DFT results

Calculations on a substitutional fluorine impurity in cubic diamond (C) (charge -2, C1 symmetry) with RPBE at r2SCAN's lattice yield a F–C bond length at the defect of 1.322 Å.